Computed values

Formula, Symmetry, Case, Theory, Remark, Result
Sn2Nb, #70, "(010) slab, 4.9 Å film", DFT-r2SCAN, -, density of states within about 0.2 eV of the Fermi level 0.669 states/eV per atom
HFeSe2, Pnnm, -, vdW-DF-C09, doubtful, density of states within about 0.2 eV of the Fermi level 0.515 states/eV per atom; spin polarisation near the Fermi level -18.42 %
TaTiSi4, #12, "(110) slab, 6.9 Å film", DFT-PBE, -, density of states within about 0.2 eV of the Fermi level 0.646 states/eV per atom
AgLi, #141, -, SCAN, -, density of states within about 0.2 eV of the Fermi level 0.311 states/eV per atom; mean Fermi velocity 9.047 10⁵ m/s
ZrTi2CN2, #107, -, DFT-r2SCAN, -, density of states within about 0.2 eV of the Fermi level 0.326 states/eV per atom
NbAlN2, #166, "(11-20) slab, 4.3 Å film", DFT (LDA), -, density of states within about 0.2 eV of the Fermi level 0.342 states/eV per atom
Li5Mg, P-62m, "(10-10) surface, 13.7 Å film", DFT-PBE, -, density of states within about 0.2 eV of the Fermi level 0.548 states/eV per atom
face-centered cubic Au, -, "(111) slab, 18.8 Å film", WC+SOC, -, density of states within about 0.2 eV of the Fermi level 0.311 states/eV per atom
Cu2ThSi2, #139, "(100) slab, 8.2 Å film", DFT (LDA), -, density of states within about 0.2 eV of the Fermi level 0.505 states/eV per atom
ScGdSi2, #38, "(010) slab, 12.5 Å film", DFT-PBE, -, density of states within about 0.2 eV of the Fermi level 0.834 states/eV per atom; spin polarisation near the Fermi level -16.20 %; largest spin moment on one atom 7.029 μB
ordered W0.6Mo0.4, #69, -, DFT-PBEsol, -, density of states within about 0.2 eV of the Fermi level 0.515 states/eV per atom
osbornite (TiN), -, "(001) slab, 16.8 Å film", DFT-PBE, -, density of states within about 0.2 eV of the Fermi level 0.413 states/eV per atom